When ScInO3 in R3c, No. 161 is calculated with r2SCAN meta-GGA, the average ε∞ is 4.356, the static refractive index n(0) averaged over directions is 2.087 and the signed birefringence (nε − nω) is -0.062.
We ran DFT-LDA on the point defect S_{N} (next to 3 Ta and 3 V) in TaNbVN3 in P3m1, No. 156 (1 in every 12 substituted) and found that its ΔE_sub is 2.25 eV.
We ran PW91 on the (001) surface of HfZrO4 in P21 (10.5 Å film) and found that its valence band maximum below the vacuum level is 3.83 eV.
We ran r2SCAN meta-GGA on Ge substituting for Bi in In2GaP2Bi in P3m1 (1 in 4) and found that its lattice parameter a is 4.212 Å, its unit-cell parameter c is 10.47 Å, its average distance from the dopant site to its 4 nearest neighbors is 2.493 Å and its ΔV_atom/V_atom is -2.772 %.